Simulation summary

WCr5 (space group No. 65) by r2SCAN -> formation energy from the elements 0.10 eV per atom
Ca5Ge3O (space group No. 140) by r2SCAN -> formation energy from the elements -1.21 eV per atom
BaSr6Ca2 (space group C2/m) by r2SCAN -> formation energy from the elements 0.02 eV per atom
BeThN2 (space group No. 63) by r2SCAN -> formation energy from the elements -1.56 eV per atom
AuO (space group No. 88) by r2SCAN -> formation energy from the elements -0.08 eV per atom
Eu3BeO5 (space group No. 62) by r2SCAN -> formation energy from the elements -3.18 eV per atom
SrAg4Zn2 (space group No. 139) by r2SCAN -> formation energy from the elements -0.15 eV per atom
Rh3Ir (space group No. 65) by r2SCAN -> formation energy from the elements -0.01 eV per atom